Simulation summary

amorphous In-Ga oxide (In:Ga = 1:5), O atom (bonded to 1 In and 2 Ga; 3.91 Å from the defect) at an O vacancy (charge 0; the missing O was bonded to 1 In and 2 Ga; nearest metals Ga at 1.5 Å, In at 1.8 Å, Ga at 2.3 Å, Ga at 3.2 Å and Ga at 3.4 Å) by LAK on r2SCAN geometries (remark: such values missed their lab check; a learned potential made the glass) -> quadrupole coupling C_Q of ¹⁷O 5.51 MHz
amorphous InZnO_x (In/Zn = 1/5), O atom (neighbours Zn at 1.96 Å (which has 4 O), Zn at 2.01 Å (5 O), Zn at 2.06 Å (5 O), In at 2.11 Å (4 O); 2.49 Å from the defect) at interstitial H (charge -1; as H on metal; nearest metals Zn at 1.7 Å, In at 1.9 Å, Zn at 2.7 Å, Zn at 2.8 Å and Zn at 3.0 Å) by HSE06 on r2SCAN geometries (remark: such values missed their lab check; a learned potential made the glass; usually not the lowest form at this charge; includes a lasting rearrangement of the glass) -> quadrupole coupling C_Q of ¹⁷O 3.70 MHz, field-gradient asymmetry η 0.71
amorphous InGaZnO_x (In/Ga/Zn molar ratio 4/1/1), O atom (bonded to 3 In and 1 Zn; 3.71 Å from the defect) at an O vacancy holding two H (charge +2; as one H on metal and a hydroxyl; the missing O was bonded to 3 In and 1 Zn; nearest metals In at 2.1 Å, In at 2.3 Å, Zn at 2.3 Å, In at 2.6 Å and Ga at 3.3 Å) by r²SCAN (remark: such values missed their lab check; a learned potential made the glass; the sign means little, as η is near 1) -> quadrupole coupling C_Q of ¹⁷O 2.31 MHz, field-gradient asymmetry η 0.96
amorphous In-Ga oxide (In:Ga = 1:2), O atom (bonded to 1 In and 2 Ga at 1.81 to 2.20 Å) (the lower in coupling of 2 such), defect-free, quenched sample 6 by r²SCAN (remark: such values missed their lab check; a learned potential made the glass) -> quadrupole coupling C_Q of ¹⁷O 5.08 MHz, field-gradient asymmetry η 0.89
amorphous InGaZnO_x (In/Ga/Zn molar ratio 5/1/3), O atom (bonded to 3 In at 2.04 to 2.10 Å), sample 5, generated by quenching, no defect introduced by HSE06 on r2SCAN geometries (remark: such values missed their lab check; a learned potential made the glass) -> quadrupole coupling C_Q of ¹⁷O 4.16 MHz
amorphous InGaZnO_x (In/Ga/Zn molar ratio 2/1/3), O atom (bonded to 2 In and 2 Zn; 3.07 Å from the defect) at an O vacancy (charge 0; the missing O was bonded to 1 Ga and 3 Zn; nearest metals Ga at 1.6 Å, Zn at 1.7 Å, Zn at 1.9 Å, Zn at 2.4 Å and Zn at 3.4 Å) by r²SCAN (remark: such values missed their lab check; a learned potential made the glass) -> quadrupole coupling C_Q of ¹⁷O 2.50 MHz, field-gradient asymmetry η 0.50
amorphous InGaZnO_x (In/Ga/Zn molar ratio 2/3/1), O atom (bonded to 1 In, 1 Ga and 2 Zn; 3.93 Å from the defect) at interstitial H (charge -1; as H on metal; nearest metals In at 1.9 Å, In at 2.0 Å, Ga at 3.0 Å, Ga at 3.2 Å and In at 3.4 Å) by LAK on r2SCAN geometries (remark: such values missed their lab check; a learned potential made the glass; the structure isn't a minimum in HSE06; usually not the lowest form at this charge) -> quadrupole coupling C_Q of ¹⁷O -2.93 MHz
amorphous form of Ga2O3, O atom (bonded to 3 Ga at 1.86 to 1.94 Å) (the higher in coupling of 2 such), sample 6, generated by quenching, no defect introduced by r²SCAN (remark: such values missed their lab check; a learned potential made the glass) -> quadrupole coupling C_Q of ¹⁷O 6.08 MHz, field-gradient asymmetry η 0.17
amorphous InGaO_x (In/Ga = 2/1), O atom (bonded to 2 In and 1 Ga at 1.82 to 2.17 Å), sample 8, generated by quenching, no defect introduced by r²SCAN (remark: such values missed their lab check; a learned potential made the glass) -> quadrupole coupling C_Q of ¹⁷O 3.37 MHz, field-gradient asymmetry η 0.19
amorphous InGaZnO_x (In/Ga/Zn molar ratio 5/1/6), O atom (bonded to 2 In and 2 Ga; 3.56 Å from the defect) at an O vacancy (charge 0; the missing O was bonded to 3 In; nearest metals In at 1.5 Å, In at 2.2 Å, In at 2.6 Å, In at 3.5 Å and Zn at 3.5 Å) by r²SCAN (remark: such values missed their lab check; a learned potential made the glass; includes a lasting rearrangement of the glass) -> quadrupole coupling C_Q of ¹⁷O 3.50 MHz, field-gradient asymmetry η 0.07
amorphous InZnO_x (In/Zn = 1/2), O atom (bonded to 1 In and 3 Zn at 1.95 to 2.16 Å), sample 5, generated by quenching, no defect introduced by HSE06 on r2SCAN geometries (remark: such values missed their lab check; a learned potential made the glass) -> quadrupole coupling C_Q of ¹⁷O 2.98 MHz
amorphous InGaZnO_x (In/Ga/Zn molar ratio 1/4/1), O atom (bonded to 1 In, 2 Ga and 1 Zn; 3.38 Å from the defect) at interstitial H (charge +1; as a hydroxyl; nearest metals Zn at 2.4 Å, Ga at 2.5 Å, Ga at 2.5 Å, In at 2.7 Å and In at 2.8 Å) by r²SCAN (remark: such values missed their lab check; a learned potential made the glass) -> quadrupole coupling C_Q of ¹⁷O 3.37 MHz, field-gradient asymmetry η 0.20
amorphous InGaZnO_x (In/Ga/Zn molar ratio 10/1/1), O atom (bonded to 3 In and 1 Zn; 2.93 Å from the defect) at an O vacancy (charge 0; the missing O was bonded to 4 In; nearest metals In at 1.4 Å, In at 2.1 Å, In at 2.2 Å, In at 2.5 Å and In at 3.8 Å) by LAK on r2SCAN geometries (remark: such values missed their lab check; a learned potential made the glass; it may ionize in a larger cell) -> quadrupole coupling C_Q of ¹⁷O 2.04 MHz
amorphous InZnO_x (In/Zn = 1/3), O atom (bonded to 2 In and 2 Zn; 3.67 Å from the defect) at interstitial H (charge -1; as H on metal; nearest metals Zn at 1.7 Å, Zn at 1.8 Å, Zn at 2.4 Å, Zn at 3.0 Å and Zn at 3.3 Å) by r²SCAN (remark: such values missed their lab check; a learned potential made the glass; it may ionize in a larger cell; usually not the lowest form at this charge) -> quadrupole coupling C_Q of ¹⁷O 2.56 MHz, field-gradient asymmetry η 0.85
amorphous In-Ga-Zn oxide (In:Ga:Zn = 1:2:1), O atom (bonded to 1 In, 1 Ga and 1 Zn at 1.89 to 2.05 Å), defect-free, quenched sample 7 by r²SCAN (remark: such values missed their lab check; a learned potential made the glass) -> quadrupole coupling C_Q of ¹⁷O 5.06 MHz, field-gradient asymmetry η 0.46
amorphous Ga-Zn oxide (Ga:Zn = 1:5), O atom (bonded to 4 Zn at 1.81 to 2.41 Å), defect-free, quenched sample 7 by HSE06 on r2SCAN geometries (remark: such values missed their lab check; a learned potential made the glass) -> quadrupole coupling C_Q of ¹⁷O 3.74 MHz
amorphous form of InGaZnO4, O atom (bonded to 2 In and 1 Ga; 2.26 Å from the defect) at an O vacancy holding one H (charge -1; as H on metal; the missing O was bonded to 3 In; nearest metals In at 1.7 Å, In at 1.8 Å, In at 2.2 Å, Zn at 3.1 Å and In at 3.2 Å) by r²SCAN (remark: such values missed their lab check; a learned potential made the glass; it may ionize in a larger cell; metals trap two of the electrons, and in HSE06 such forms are almost never as stable as charge +1) -> quadrupole coupling C_Q of ¹⁷O 6.64 MHz, field-gradient asymmetry η 0.48
amorphous In-Ga-Zn oxide (In:Ga:Zn = 3:1:1), O atom (bonded to 3 In and 1 Zn; 3.02 Å from the defect) at an O vacancy holding one H (charge +1; as H on metal; the missing O was bonded to 2 In and 1 Ga; nearest metals Ga at 1.8 Å, In at 2.1 Å, In at 2.6 Å, In at 3.2 Å and In at 3.7 Å) by r²SCAN (remark: such values missed their lab check; a learned potential made the glass) -> quadrupole coupling C_Q of ¹⁷O -3.92 MHz, field-gradient asymmetry η 0.87
amorphous In-Zn oxide (In:Zn = 5:1), O atom (bonded to 4 In at 2.14 to 2.27 Å), defect-free, quenched sample 6 by HSE06 on r2SCAN geometries (remark: such values missed their lab check; a learned potential made the glass) -> quadrupole coupling C_Q of ¹⁷O 0.86 MHz
amorphous GaZnO_x (Ga/Zn = 5/1), O atom (bonded to 2 Ga and 1 Zn; 3.15 Å from the defect) at interstitial H (charge -1; as a hydroxyl; nearest metals Ga at 2.2 Å, Zn at 2.5 Å, Ga at 2.5 Å, Ga at 2.7 Å and Ga at 3.1 Å) by LAK on r2SCAN geometries (remark: such values missed their lab check; a learned potential made the glass; metals trap two of the electrons; includes a lasting rearrangement of the glass) -> quadrupole coupling C_Q of ¹⁷O 4.67 MHz
amorphous InZnO_x (In/Zn = 2/1), O atom (bonded to 4 In at 2.10 to 2.28 Å), sample 6, generated by quenching, no defect introduced by r²SCAN (remark: such values missed their lab check; a learned potential made the glass) -> quadrupole coupling C_Q of ¹⁷O -1.11 MHz, field-gradient asymmetry η 0.46
amorphous Ga-Zn oxide (Ga:Zn = 1:1), O atom (bonded to 3 Zn at 1.90 to 1.92 Å), defect-free, quenched sample 3 by r²SCAN (remark: such values missed their lab check; a learned potential made the glass) -> quadrupole coupling C_Q of ¹⁷O 5.30 MHz, field-gradient asymmetry η 0.62
amorphous InGaZnO_x (In/Ga/Zn molar ratio 3/2/1), O atom (bonded to 2 In and 1 Ga; 3.22 Å from the defect) at an O vacancy holding two H (charge +2; as one H on metal and a hydroxyl; the missing O was bonded to 2 In, 1 Ga and 1 Zn; nearest metals Zn at 1.8 Å, Ga at 1.9 Å, In at 2.8 Å, In at 2.8 Å and In at 3.2 Å) by HSE06 on r2SCAN geometries (remark: such values missed their lab check; a learned potential made the glass) -> quadrupole coupling C_Q of ¹⁷O 5.25 MHz
amorphous form of In2O3, O atom (bonded to 4 In; 3.01 Å from the defect) at an O vacancy (charge +2; the missing O was bonded to 4 In; nearest metals In at 2.4 Å, In at 2.4 Å, In at 2.4 Å, In at 2.5 Å and In at 3.1 Å) by r²SCAN (remark: such values missed their lab check; a learned potential made the glass) -> quadrupole coupling C_Q of ¹⁷O 0.55 MHz, field-gradient asymmetry η 0.37